Computed values

When the fragmentation of a C6 chain adsorbed on Si-terminated Mo₃Si(110) into surface-bound CCCC and C2 (chain-C6: a chain of bare carbon atoms) is calculated with harmonic transition-state theory on optB88-vdW//rev-vdW-DF2 (remark: the same calculation in rev-vdW-DF2 missed its lab check on barriers), the log10 k_fwd (s⁻¹) at 200 °C is 2.6, the log10 k_fwd (s⁻¹) at 300 °C is 4.6, the log10 k_fwd (s⁻¹) at 400 °C is 5.9 and the log10 of the reverse rate coefficient in s⁻¹ per surface site at 300 °C, for unit coverages of the reacting species is 4.4.
We ran harmonic transition-state theory on optB88-vdW//rev-vdW-DF2 on the elementary step AlHF₂* + * → AlHF* + F* on W(110) (remark: the same calculation in rev-vdW-DF2 missed its lab check on barriers) and found that its log10 k_fwd (s⁻¹) at 200 °C is 6.9, its log10 k_fwd (s⁻¹) at 300 °C is 8.0, its log10 k_fwd (s⁻¹) at 400 °C is 8.7, its log10 of the reverse rate coefficient in s⁻¹ per surface site at 300 °C, for unit coverages of the reacting species is 10.8 and its log₁₀ of the surface reaction probability per collision from the gas phase at 300 °C is 0.0.